Simulation summary

formula	symmetry	functional	remark	B/G	speed of longitudinal sound waves [km s⁻¹]	v_t [km s⁻¹]	mean sound velocity v_m [km s⁻¹]	Debye temperature [K]	κ_L,min [W/m·K]
Pt3In2Si	Cmcm	r²SCAN	metallic, and in good metals electrons carry most of the heat	2.94	4.19	2.03	2.28	257	0.66